| Formula | Symmetry | System | Functional | Result |
|---|---|---|---|---|
| Zr2Ag | I4/mmm, No. 139 | 4.5 GPa | PBE | electronic DOS in a window of about ±0.2 eV centered on the Fermi energy 0.685 states/eV per atom; average Fermi velocity 4.093 10⁵ m/s |
| TaWMoS6 | - | sheet | rev-vdW-DF2 | electronic DOS in a window of about ±0.2 eV centered on the Fermi energy 0.308 states/eV per atom |